Calculated properties

compound & symmetry & case & measured & functional & result \\
\hline
NbMoCN & P3m1 & biaxially strained by +1.2% in the (0001) plane & - & AM05 & density of states within about 0.2 eV of the Fermi energy 0.332 states/eV per atom; E$_{strain}$ 6.034 meV per atom; direction-averaged in-plane stress σ$_{ip}$ (positive for tension) 7.658 GPa \\
ordered In$_{0.8}$Ga$_{0.2}$As$_{0.2}$Sb$_{0.8}$ & R3m & - & - & DFT (LDA) & density of states within about 0.2 eV of the Fermi energy 0.050 states/eV per atom \\
TiTaWMo & Cmm2 & +1.6% (010) biaxial strain, out-of-plane dimension fixed & - & DFT-PBE & density of states within about 0.2 eV of the Fermi energy 1.175 states/eV per atom; E$_{strain}$ 11.77 meV per atom; direction-averaged in-plane stress σ$_{ip}$ (positive for tension) 6.776 GPa \\
Li$_2$Be$_2$CTe & P4mm & - & - & RPBE & density of states within about 0.2 eV of the Fermi energy 0.165 states/eV per atom \\
body-centered cubic tungsten & - & - & shear modulus 152 GPa (single crystal, same in all crystal directions), Young's modulus 400 GPa (wire), C11 501 GPa (cubic, single crystal, 293 K), C12 199 GPa (single crystal, 298 K) & DFT-PBE & density of states within about 0.2 eV of the Fermi energy 0.448 states/eV per atom; mean Fermi speed 8.012 10⁵ m/s; shear modulus (VRH average) 147.9 GPa; Hill Young's modulus E$_H$ 382.0 GPa; C$_{11}$ 512.4 GPa; C$_{12}$ 201.5 GPa \\
InGa$_2$Sb$_2$As & P3m1 & biaxially strained by +1% in the (11-20) plane & - & DFT-PBE & density of states within about 0.2 eV of the Fermi energy 0.071 states/eV per atom \\
CuZr & Pm-3m & - & - & DFT (LDA) & density of states within about 0.2 eV of the Fermi energy 1.339 states/eV per atom; mean Fermi speed 3.109 10⁵ m/s \\
Pb$_2$SbCl & P4/mmm & - & - & PW91 & density of states within about 0.2 eV of the Fermi energy 0.270 states/eV per atom \\